With ωB97M-V//r²SCAN+rVV10, we obtain for the etch reaction HfF4(s) + 2 Hacac(g) → HfF2(acac)2(g) + 2 HF(g) of solid HfF4 (space group C2/c) (remark: only r2SCAN+rVV10 has a lab check's verdict) an overall reaction energy, normalized per atom removed of 2.01 eV. Calculations on the reaction Al* + 3 F* + 2 Al(CH3)3(g) → Al vacancy + 3 AlF(CH3)2(g) at a top Al atom (originally bonded to 3 O and 3 F) on fluorinated α-Al2O3(0001), θ(F) = 15.3 nm⁻² (A = 1.37 nm² per surface cell) with HSE06-D3(BJ)//r²SCAN+rVV10 (remark: r2SCAN+rVV10 missed its lab check on which materials etch) yield an overall reaction energy, normalized per atom removed of 4.06 eV. Calculations on the reaction Al* + 3 F* + 2 SiCl4(g) → Al vacancy + AlFCl2(g) + 2 SiFCl3(g) at a top Al atom (originally bonded to 5 F) on non-crystalline AlF3 (A = 1.39 nm² per surface cell) with rev-vdW-DF2//r²SCAN+rVV10 (remark: r2SCAN+rVV10 missed its lab check on which materials etch; one site of one small amorphous model) yield an overall reaction energy, normalized per atom removed of 3.20 eV.